PW6B95-D3(BJ)//ωB97X-D3(BJ) gives the reactant complex of the gas-phase protolysis NbF5 + (CH3)3CNH2 → Nb((CH3)3CNH)F4 + HF (singlet) (remark: not checked against measurements) a relative enthalpy ΔH at 298 K (isolated reactants taken as zero) of -127.4 kJ mol⁻¹.